| Compound | Case | Theory | Remark | Result |
|---|---|---|---|---|
| 3C-SiC (F-43m) containing 3.0×10²¹ cm⁻³ of substitutional Te_C (6.25% of the C sublattice) | non-SOC calculation, ordered array of neutral impurities, host at its undoped r2SCAN lattice constants | LAK on r²SCAN geometries | not checked against measurements; the mass is rough, as the band is strongly mixed | Fermi-surface band velocity as a fraction of the undoped band's, corrected for folding by the dopant superlattice 1.04 |
| orthorhombic Hf$_{0.5}$Zr$_{0.5}$O$_2$(100)/amorphous Al$_2$O$_3$ stack | Hf atom (bonded to 6 O at 1.97 to 2.44 Å; 1.3 Å into the orthorhombic Hf0.5Zr0.5O2 from the interface) in a stack | PBEsol ΔSCF on HSE06 geometries | atoms' shifts narrowly missed their lab check; one small model of the interface; the alloy is an ordered stand-in; the frozen core made Hf's shifts 21% too large in test molecules | Hf 4f binding energy shift with respect to the average peak position within the orthorhombic Hf$_{0.5}$Zr$_{0.5}$O$_2$ -0.12 eV; initial-state part of the Hf 4f shift (relative to the mean line inside the orthorhombic Hf0.5Zr0.5O2) -0.24 eV; final-state (screening) part of the Hf 4f shift (relative to the mean line inside the orthorhombic Hf0.5Zr0.5O2) 0.12 eV |